Calculated properties

crystal; symmetry; case; functional; remark; result; experimental value
BaCu2O2; I41/amd, no. 141; +4.5% shear strain between [001] and [100]; DFT (r2SCAN); -; "lowest q = 0 optical phonon frequency ν_opt (minus sign if imaginary) 49.73 cm⁻¹; mean electronic dielectric constant ε∞ 5.555; mean long-wavelength refractive index 2.357"; -
TiNiAs; P63/mmc, no. 194; -; DFT (PBEsol); -; lowest q = 0 optical phonon frequency ν_opt (minus sign if imaginary) -117.4 cm⁻¹; -
AgGePSe; R3m, no. 160; -; DFT (PBEsol); -; lowest q = 0 optical phonon frequency ν_opt (minus sign if imaginary) 31.42 cm⁻¹; -
potassium aluminate; P63/mmc, no. 194; -; DFT (r2SCAN); -; "lowest q = 0 optical phonon frequency ν_opt (minus sign if imaginary) 96.19 cm⁻¹; mean electronic dielectric constant ε∞ 3.050; mean long-wavelength refractive index 1.747; optical birefringence (extraordinary minus ordinary) 0.018"; KAlO2 (cubic, Fd-3m): refractive index = 1.603 (single crystal, at 589 nm)
Cs4Cu3Ag; Pmm2, no. 25; +2% biaxial strain in the (001) plane, other dimensions held; PET-OMat-S (machine-learned potential); -; lowest q = 0 optical phonon frequency ν_opt (minus sign if imaginary) 17.50 cm⁻¹; -
Ti3AgGa2; P4/mmm, no. 123; -; DFT (r2SCAN); -; lowest q = 0 optical phonon frequency ν_opt (minus sign if imaginary) 88.60 cm⁻¹; -
Sr2GeSe4; Ama2, no. 40; -2.25% biaxial strain in the (001) plane, other dimensions held; DFT (PBEsol); -; "lowest q = 0 optical phonon frequency ν_opt (minus sign if imaginary) 39.26 cm⁻¹; mean electronic dielectric constant ε∞ 6.785; mean long-wavelength refractive index 2.605"; -
InAl2PSb2; P3m1; -; DFT (PBEsol); -; "lowest q = 0 optical phonon frequency ν_opt (minus sign if imaginary) 35.30 cm⁻¹; lattice thermal conductivity at 300 K, averaged over x, y and z 10.49 W/m·K; κL perpendicular to c at 300 K 12.22 W/m·K; κL along the c axis at 300 K 7.042 W/m·K; isotopically pure lattice thermal conductivity κ_pure at 300 K, averaged over x, y and z 10.56 W/m·K"; -
Ba2CaNbO6; C2/m; -1.5% uniaxial strain along [100]; DFT (PBEsol); -; lowest q = 0 optical phonon frequency ν_opt (minus sign if imaginary) 45.85 cm⁻¹; -
SrCaLa4In2N2; I4/mmm, no. 139; +3.6% uniaxial strain along [110]; CHGNet 0.3.0 (machine-learned potential); -; lowest q = 0 optical phonon frequency ν_opt (minus sign if imaginary) -269.0 cm⁻¹; -
MgLa2GaN; P4/mmm, no. 123; -; hybrid DFT (HSE06); -; lowest q = 0 optical phonon frequency ν_opt (minus sign if imaginary) 22.34 cm⁻¹; -
Ir2Cu2Ag; C2/m, no. 12; -; DFT (r2SCAN); -; lowest q = 0 optical phonon frequency ν_opt (minus sign if imaginary) 50.89 cm⁻¹; -
Ca4AgAs; P2/m, no. 10; -; rVV10; -; lowest q = 0 optical phonon frequency ν_opt (minus sign if imaginary) 39.49 cm⁻¹; -
Au3Cu5; Cmmm, no. 65; +1.2% biaxial strain in the (001) plane; DFT (PBEsol); -; lowest q = 0 optical phonon frequency ν_opt (minus sign if imaginary) 67.48 cm⁻¹; -
PbSnSe2; P4/mmm, no. 123; -; DFT (r2SCAN); -; lowest q = 0 optical phonon frequency ν_opt (minus sign if imaginary) -73.03 cm⁻¹; -
Fr2AsCl5; I4mm, no. 107; +1.5% biaxial strain in the (001) plane; DFT (r2SCAN); -; "lowest q = 0 optical phonon frequency ν_opt (minus sign if imaginary) 28.45 cm⁻¹; mean electronic dielectric constant ε∞ 2.745; mean long-wavelength refractive index 1.657; optical birefringence (extraordinary minus ordinary) -0.123"; -
Rb2AgNbO4; I-42m; -; hybrid DFT (HSE06); -; lowest q = 0 optical phonon frequency ν_opt (minus sign if imaginary) 28.81 cm⁻¹; -
spinel MgV2O4; -; -; SevenNet-0 (machine-learned potential); not the ground state; lowest q = 0 optical phonon frequency ν_opt (minus sign if imaginary) -71.49 cm⁻¹; -
MnP-type vanadium monosulfide; -; +1% biaxial strain in the (001) plane; DFT (PBEsol); -; lowest q = 0 optical phonon frequency ν_opt (minus sign if imaginary) 114.8 cm⁻¹; -
ZrSn2S2Se4; P-3m1, no. 164; -; optB88-vdW; -; lowest q = 0 optical phonon frequency ν_opt (minus sign if imaginary) 17.80 cm⁻¹; -
Cs2MgH4; I4/mmm; -; vdW-DF2; -; lowest q = 0 optical phonon frequency ν_opt (minus sign if imaginary) 59.80 cm⁻¹; -
CdZn3S3Te; P3m1; -1.5% uniaxial strain along [1-100]; DFT (PBEsol); -; lowest q = 0 optical phonon frequency ν_opt (minus sign if imaginary) 36.91 cm⁻¹; -
Na2BaSrBi2; P-4m2; -; PET-OMAD-S (machine-learned potential); -; lowest q = 0 optical phonon frequency ν_opt (minus sign if imaginary) 39.28 cm⁻¹; -
PdIn; Pm-3m; -0.8% uniaxial strain along [110]; DFT (PBEsol); -; lowest q = 0 optical phonon frequency ν_opt (minus sign if imaginary) 141.8 cm⁻¹; -